Calculated properties

Task: estimate the r²SCAN result for Hf1 Sb1 in #198.
Answer: atomic volume 22.1 Å3/atom

Q: What does r2SCAN+rVV10 give for fcc Pb (110) on rhombohedral KYS$_{2}$ (10$\bar{1}$4) (remark: this method failed a lab check: work of separation)?
A: The W$_{sep}$ is 0.391 J/m^2.

Task: estimate the HSE06 with r2SCAN's spin-orbit shift result for the InOCl/Mo$_{0.5}$W$_{0.5}$Te$_{2}$ vdW heterojunction.
Answer: calculated E$_{g}$(Mo$_{0.5}$W$_{0.5}$Te$_{2}$) 1.29 eV and calculated E$_{g}$(InOCl) 4.25 eV

Q: What does r2SCAN+rVV10 with HSE06 band edges give for cubic KHgF$_{3}$ (110) covered by hexagonal TaB$_{2}$ (10$\bar{1}$2) (remark: this method failed a lab check: a barrier's change between two metals on one substrate)?
A: The Φ$_{Bn}$ is -0.245 eV and the Φ$_{Bp}$ is 2.41 eV.

Q: What does a dielectric-dependent hybrid with spin–orbit coupling give for BaTiO3/BaSn0.75Ti0.25O3 on SrZr0.25Sn0.75O3(001)?
A: The VBO (BaTiO$_{3}$ − BaSn$_{0.75}$Ti$_{0.25}$O$_{3}$) is 0.684 eV, the calculated E$_{g}$(BaTiO$_{3}$) is 3.09 eV and the calculated E$_{g}$(BaSn$_{0.75}$Ti$_{0.25}$O$_{3}$) is 4.45 eV.

Task: estimate the r2SCAN+rVV10 result for cubic GaSb (110) on cubic FeSi (110), fit 3.
Answer: W$_{sep}$ 1.80 J/m^2, shortest distance across the interface 2.37 angstrom and interface dipole potential -1.01 eV

Task: estimate the r2SCAN+rVV10 with HSE06 band edges result for cubic CdSe (110) covered by tetragonal TiAlN$_{2}$ (110) [rock salt (100)], fit 2 (remark: this method failed a lab check: a barrier's change between two metals on one substrate).
Answer: Φ$_{Bn}$ -0.267 eV and Φ$_{Bp}$ 1.66 eV

Q: What does r²SCAN give for the (001) surface of SrAu2Al2 in I4/mmm?
A: The surface energy σ is 1.02 J/m^2.